Relaxed structures from a DFT study of Mg on Hf's site next to W on Hf's site in HfO2 (P21/c)

They can include metastable forms and reference structures, such as a clean host or a free molecule. Learned potentials proposed many of the starting structures, and made any amorphous part.

A periodic cell (Hf46MgO96W), relaxed in r2SCAN:
144
Lattice="-4.2421 10.3633 -5.2226 4.2421 10.3633 5.2226 11.0983 -5.1817 -5.2226" pbc="T T T"
Hf 7.733 7.52 -8.88
O 6.088 6.501 -8.014
O 6.653 3.925 -7.758
O 6.662 9.13 -7.714
O 8.474 1.766 -6.994
O 3.373 6.92 -7.014
O 8.449 6.92 -7.009
Hf 5.132 2.849 -6.752
Hf 5.147 7.933 -6.734
Hf -0.022 7.987 -6.742
Hf 7.307 0.214 -6.314
Mg 7.324 5.345 -6.338
Hf 2.204 5.406 -6.31
Hf 2.222 10.58 -6.311
Hf 7.31 10.578 -6.306
O 9.032 -0.854 -6.038
O 3.926 4.333 -6.044
O -1.195 9.488 -6.027
O 3.933 9.493 -6.033
O 9.045 9.534 -6.049
O 9.117 4.379 -5.906
O 10.853 -3.857 -5.36
O 5.731 1.319 -5.337
O 10.87 1.365 -5.33
O 0.623 6.518 -5.333
O 5.82 6.519 -5.277
O 10.806 6.459 -5.312
O 0.633 11.702 -5.343
O 5.735 11.705 -5.329
O 10.841 11.701 -5.328
O 6.23 3.811 -5.102
O 1.121 9.032 -5.095
O 6.243 9.043 -5.105
O 8.064 0.905 -4.426
O 2.949 6.057 -4.416
O -2.173 11.228 -4.426
O 2.945 11.242 -4.422
O 8.044 11.212 -4.395
O 8.241 6 -4.251
W 9.696 4.929 -4.152
Hf 4.704 4.979 -4.168
Hf 9.767 -0.224 -4.124
Hf 4.653 10.14 -4.141
Hf 9.778 10.142 -4.141
Hf -0.457 10.151 -4.133
Hf 9.787 15.345 -4.111
Hf 6.819 2.357 -3.736
Hf 12.001 2.366 -3.686
Hf 1.766 7.547 -3.695
Hf 11.984 7.547 -3.717
Hf 6.851 7.569 -3.701
Hf 1.754 12.748 -3.7
Hf 6.891 12.736 -3.681
Hf 11.967 12.772 -3.685
O 8.646 3.528 -3.48
O 8.609 8.6 -3.455
O 8.579 -1.697 -3.414
O 3.499 3.463 -3.43
O 3.48 8.644 -3.408
O -1.637 8.663 -3.384
O -1.634 13.813 -3.426
O 3.488 13.822 -3.43
O 8.584 13.83 -3.426
O 10.398 6.327 -2.823
O 5.307 1.259 -2.739
O 10.404 1.276 -2.723
O 0.181 6.441 -2.716
O 5.299 6.434 -2.707
O 0.192 11.618 -2.721
O 5.304 11.609 -2.719
O 10.428 11.6 -2.719
O 5.307 16.803 -2.736
O 5.784 -1.249 -2.49
O 0.675 3.925 -2.495
O 5.82 3.927 -2.506
O 10.84 3.952 -2.547
O 0.681 9.102 -2.46
O 5.813 9.087 -2.514
O 10.896 9.075 -2.496
O 0.681 14.289 -2.506
O 5.794 14.291 -2.502
O 2.512 1.726 -1.812
O 7.628 1.749 -1.835
O 12.699 1.762 -1.783
O 2.498 6.901 -1.791
O 7.601 6.915 -1.799
O 12.685 6.923 -1.804
O 2.502 12.088 -1.805
O 7.624 12.097 -1.793
O 2.496 17.262 -1.802
Hf -0.894 2.806 -1.521
Hf 4.223 2.819 -1.531
Hf 9.349 2.787 -1.489
Hf -0.892 7.987 -1.515
Hf 4.221 7.982 -1.517
Hf 9.313 7.995 -1.527
Hf -0.966 13.13 -1.537
Hf 4.225 13.179 -1.525
Hf 1.327 0.224 -1.095
Hf 1.322 5.388 -1.078
Hf 6.435 5.398 -1.084
Hf 11.563 5.392 -1.083
Hf 1.329 10.595 -1.088
Hf 6.443 10.593 -1.097
Hf 1.31 15.754 -1.083
O 3.047 4.316 -0.806
O 8.167 4.314 -0.831
O 13.269 4.322 -0.817
O 3.031 9.485 -0.801
O 8.163 9.491 -0.822
O 3.04 14.679 -0.809
O 9.977 6.518 -0.154
O 4.864 6.516 -0.1
O 4.87 11.701 -0.12
O 0.23 3.846 0.119
O 10.478 3.839 0.1
O 5.361 3.851 0.107
O 5.357 9.029 0.102
O 10.472 9.034 0.116
O 0.238 14.185 0.111
O 5.357 14.216 0.112
O 0.25 19.395 0.093
O 0.197 9.084 0.202
O 2.061 6.038 0.83
O 7.183 6.044 0.809
O 12.269 6.041 0.808
O 2.076 11.245 0.796
O 7.176 11.222 0.805
O 2.054 16.415 0.825
Hf 3.788 4.953 1.103
Hf 8.905 4.968 1.08
Hf 8.895 10.137 1.09
Hf 3.796 10.15 1.083
Hf 3.772 15.332 1.088
Hf 5.998 7.55 1.526
Hf 11.131 7.563 1.528
Hf 6.016 12.749 1.518
O 2.606 8.649 1.804
O 7.721 8.631 1.797
O 2.604 13.813 1.798
O 4.419 6.441 2.507
O 4.432 11.626 2.489
O 4.925 9.11 2.713
Hf 3.356 7.999 3.707

A periodic cell (Hf46MgO96W, charge -1, net moment 1 μB), relaxed in r2SCAN:
144
Lattice="-4.2421 10.3633 -5.2226 4.2421 10.3633 5.2226 11.0983 -5.1817 -5.2226" pbc="T T T"
Hf 7.733 7.515 -8.88
O 6.081 6.509 -8.026
O 6.648 3.926 -7.758
O 6.663 9.127 -7.714
O 8.478 1.733 -7.018
O 3.37 6.917 -7.01
O 8.454 6.912 -7.022
Hf 5.131 2.852 -6.751
Hf 5.149 7.93 -6.733
Hf -0.022 7.987 -6.742
Hf 7.308 0.215 -6.316
Mg 7.351 5.336 -6.289
Hf 2.199 5.405 -6.305
Hf 2.225 10.58 -6.311
Hf 7.307 10.584 -6.309
O 9.031 -0.865 -6.031
O 3.914 4.327 -6.04
O -1.195 9.49 -6.029
O 3.934 9.489 -6.031
O 9.038 9.526 -6.042
O 9.072 4.303 -5.927
O 10.858 -3.858 -5.363
O 5.738 1.32 -5.341
O 10.863 1.356 -5.332
O 0.618 6.518 -5.331
O 5.795 6.515 -5.287
O 10.82 6.471 -5.313
O 0.633 11.7 -5.341
O 5.736 11.703 -5.335
O 10.842 11.707 -5.332
O 6.214 3.81 -5.098
O 1.12 9.029 -5.099
O 6.25 9.036 -5.106
O 8.062 0.89 -4.424
O 2.942 6.052 -4.413
O -2.169 11.228 -4.429
O 2.943 11.233 -4.415
O 8.05 11.233 -4.408
O 8.241 6.07 -4.301
W 9.71 4.934 -4.174
Hf 4.703 4.981 -4.167
Hf 9.77 -0.227 -4.123
Hf -0.456 10.146 -4.132
Hf 4.662 10.136 -4.142
Hf 9.775 10.147 -4.136
Hf 9.782 15.347 -4.113
Hf 6.851 2.371 -3.734
Hf 11.991 2.377 -3.695
Hf 1.761 7.546 -3.692
Hf 6.884 7.546 -3.713
Hf 11.964 7.533 -3.703
Hf 1.753 12.741 -3.696
Hf 6.886 12.739 -3.688
Hf 11.963 12.772 -3.686
O 8.652 3.48 -3.458
O 8.576 -1.696 -3.409
O 3.496 3.465 -3.426
O 3.48 8.64 -3.413
O -1.636 8.653 -3.398
O 8.594 8.651 -3.424
O -1.636 13.817 -3.425
O 3.483 13.817 -3.427
O 8.574 13.842 -3.422
O 5.313 1.263 -2.737
O 10.411 1.272 -2.724
O 0.19 6.428 -2.721
O 5.306 6.436 -2.712
O 10.381 6.418 -2.74
O 0.19 11.614 -2.72
O 5.303 11.615 -2.724
O 10.416 11.611 -2.723
O 5.301 16.803 -2.723
O 5.784 -1.249 -2.49
O 0.678 3.92 -2.494
O 5.818 3.931 -2.501
O 10.869 3.957 -2.543
O 0.681 9.1 -2.475
O 5.807 9.098 -2.51
O 10.907 9.096 -2.494
O 0.678 14.285 -2.502
O 5.787 14.293 -2.499
O 2.514 1.725 -1.811
O 7.626 1.744 -1.819
O 12.708 1.755 -1.793
O 2.502 6.903 -1.791
O 7.598 6.922 -1.788
O 12.71 6.909 -1.803
O 2.499 12.085 -1.802
O 7.623 12.097 -1.799
O 2.493 17.264 -1.799
Hf -0.893 2.807 -1.522
Hf 4.229 2.817 -1.533
Hf 9.345 2.809 -1.51
Hf -0.907 7.998 -1.508
Hf 4.228 7.987 -1.524
Hf 9.33 7.983 -1.527
Hf -0.967 13.129 -1.532
Hf 4.221 13.173 -1.525
Hf 1.328 0.224 -1.096
Hf 1.321 5.392 -1.08
Hf 6.436 5.403 -1.084
Hf 11.544 5.404 -1.092
Hf 1.319 10.585 -1.081
Hf 6.451 10.589 -1.099
Hf 1.306 15.753 -1.082
O 3.048 4.316 -0.808
O 8.161 4.318 -0.819
O 13.263 4.322 -0.818
O 3.039 9.491 -0.808
O 8.163 9.498 -0.811
O 3.039 14.678 -0.812
O 4.864 6.518 -0.104
O 9.968 6.517 -0.117
O 4.873 11.7 -0.121
O 0.234 3.846 0.12
O 5.36 3.849 0.11
O 10.472 3.844 0.101
O 5.36 9.029 0.105
O 10.473 9.026 0.117
O 0.234 14.189 0.118
O 5.352 14.214 0.114
O 0.248 19.399 0.092
O 0.221 9.068 0.162
O 2.061 6.043 0.824
O 7.177 6.042 0.818
O 12.27 6.048 0.805
O 2.077 11.242 0.8
O 7.179 11.226 0.808
O 2.051 16.414 0.817
Hf 3.784 4.954 1.101
Hf 8.903 4.968 1.087
Hf 8.9 10.142 1.086
Hf 3.794 10.151 1.08
Hf 3.765 15.328 1.092
Hf 5.997 7.552 1.527
Hf 11.129 7.561 1.534
Hf 6.017 12.749 1.519
O 2.613 8.644 1.797
O 7.721 8.633 1.8
O 2.599 13.815 1.803
O 4.421 6.438 2.505
O 4.438 11.624 2.486
O 4.925 9.11 2.714
Hf 3.348 8.004 3.704

A periodic cell (Hf46MgO96W, charge -2, net moment 2 μB), relaxed in r2SCAN:
144
Lattice="-4.2421 10.3633 -5.2226 4.2421 10.3633 5.2226 11.0983 -5.1817 -5.2226" pbc="T T T"
Hf 7.733 7.511 -8.877
O 6.074 6.518 -8.039
O 6.648 3.928 -7.753
O 6.664 9.127 -7.718
O 8.482 1.727 -7.018
O 3.361 6.916 -7.01
O 8.454 6.912 -7.024
Hf 5.131 2.851 -6.748
Hf 5.146 7.929 -6.733
Hf -0.022 7.987 -6.746
Hf 7.309 0.219 -6.313
Hf 2.196 5.404 -6.304
Hf 2.22 10.575 -6.307
Hf 7.3 10.588 -6.312
Mg 7.38 5.328 -6.218
O 9.033 -0.87 -6.032
O 3.901 4.319 -6.04
O -1.193 9.492 -6.031
O 3.932 9.486 -6.031
O 9.038 9.527 -6.04
O 9.092 4.285 -5.933
O 10.863 -3.861 -5.365
O 5.737 1.316 -5.348
O 10.852 1.34 -5.33
O 0.614 6.518 -5.332
O 5.738 6.514 -5.303
O 10.835 6.498 -5.314
O 0.631 11.697 -5.335
O 5.734 11.702 -5.34
O 10.844 11.711 -5.333
O 6.198 3.805 -5.098
O 1.118 9.023 -5.106
O 6.256 9.027 -5.113
O 8.048 0.862 -4.415
O 2.93 6.041 -4.408
O -2.168 11.226 -4.427
O 2.937 11.219 -4.402
O 8.05 11.237 -4.411
O 8.138 6.035 -4.308
Hf 4.703 4.98 -4.167
W 9.777 4.958 -4.178
Hf 9.768 -0.229 -4.124
Hf -0.455 10.143 -4.131
Hf 4.673 10.131 -4.144
Hf 9.774 10.147 -4.132
Hf 9.784 15.346 -4.11
Hf 6.884 2.392 -3.718
Hf 11.979 2.385 -3.706
Hf 1.762 7.545 -3.693
Hf 6.909 7.502 -3.732
Hf 11.968 7.536 -3.698
Hf 1.755 12.737 -3.693
Hf 6.881 12.742 -3.699
Hf 11.966 12.774 -3.679
O 8.574 -1.703 -3.413
O 3.489 3.463 -3.425
O 8.597 3.454 -3.416
O -1.631 8.648 -3.402
O 3.485 8.63 -3.423
O 8.602 8.651 -3.421
O -1.636 13.818 -3.426
O 3.481 13.816 -3.427
O 8.572 13.844 -3.424
O 5.308 1.26 -2.729
O 10.413 1.267 -2.727
O 0.198 6.423 -2.722
O 5.304 6.436 -2.712
O 10.405 6.447 -2.707
O 0.188 11.613 -2.719
O 5.301 11.625 -2.731
O 10.414 11.616 -2.725
O 5.295 16.803 -2.72
O 5.786 -1.251 -2.493
O 0.683 3.919 -2.494
O 5.798 3.932 -2.491
O 10.896 3.955 -2.548
O 0.688 9.105 -2.499
O 5.799 9.114 -2.506
O 10.914 9.106 -2.493
O 0.676 14.285 -2.499
O 5.786 14.296 -2.503
O 2.511 1.725 -1.809
O 7.615 1.732 -1.792
O 12.713 1.751 -1.795
O 2.503 6.91 -1.789
O 7.592 6.936 -1.769
O 12.731 6.903 -1.802
O 2.499 12.095 -1.798
O 7.62 12.099 -1.805
O 2.492 17.269 -1.796
Hf -0.886 2.807 -1.52
Hf 4.231 2.813 -1.533
Hf 9.325 2.828 -1.543
Hf -0.9 8.009 -1.496
Hf 4.238 7.991 -1.532
Hf 9.332 7.984 -1.527
Hf -0.968 13.132 -1.528
Hf 4.22 13.172 -1.526
Hf 1.328 0.222 -1.096
Hf 1.322 5.395 -1.079
Hf 6.435 5.406 -1.088
Hf 11.543 5.406 -1.094
Hf 1.319 10.576 -1.082
Hf 6.453 10.589 -1.105
Hf 1.305 15.755 -1.08
O 3.048 4.316 -0.809
O 8.151 4.324 -0.803
O 13.268 4.324 -0.819
O 3.063 9.51 -0.825
O 8.167 9.508 -0.813
O 3.04 14.684 -0.815
O 4.864 6.519 -0.105
O 9.964 6.515 -0.108
O 4.877 11.702 -0.124
O 0.238 3.841 0.119
O 5.357 3.847 0.115
O 10.47 3.849 0.094
O 0.316 9.037 0.108
O 5.367 9.027 0.108
O 10.471 9.02 0.115
O 0.238 14.202 0.123
O 5.347 14.213 0.113
O 0.251 19.401 0.095
O 2.061 6.044 0.821
O 7.171 6.04 0.826
O 12.27 6.047 0.804
O 2.083 11.242 0.801
O 7.179 11.227 0.81
O 2.053 16.415 0.817
Hf 3.782 4.954 1.1
Hf 8.901 4.968 1.086
Hf 3.794 10.149 1.076
Hf 8.909 10.153 1.084
Hf 3.767 15.33 1.093
Hf 5.999 7.554 1.527
Hf 11.126 7.559 1.533
Hf 6.017 12.747 1.518
O 2.624 8.637 1.791
O 7.724 8.636 1.797
O 2.605 13.817 1.803
O 4.423 6.437 2.504
O 4.441 11.621 2.483
O 4.928 9.109 2.717
Hf 3.344 8.003 3.702
